Simulation summary

When CsTcF6 in Fm-3m is calculated with MS1, the ΔH$_f$ is -2.23 eV atom⁻¹.
We ran r2SCAN on YScB4 in Pmmm (1 + 1 superlattice) and found that its ΔH$_f$ is -0.75 eV atom⁻¹.
We ran PBEsol on hexagonal Mn$_3$Sn and found that its ΔH$_f$ is 0.11 eV atom⁻¹.
When Pt4 Zn1 in I4/m is calculated with r2SCAN+D3(BJ), the ΔH$_f$ is -0.26 eV atom⁻¹.
We ran vdW-DF on C1 Mg1 Sc2 in R$\bar{3}$m and found that its ΔH$_f$ is -0.48 eV atom⁻¹.
We ran PBEsol on MgBiAsO4 in Cm and found that its ΔH$_f$ is -1.60 eV atom⁻¹.
When Ir8 Mn1 in I4/mmm is calculated with MACE-MPA-0 (machine-learned potential), the ΔH$_f$ is -0.06 eV atom⁻¹.
When NaScPoTe in R-3m is calculated with PBEsol, the ΔH$_f$ is -1.05 eV atom⁻¹.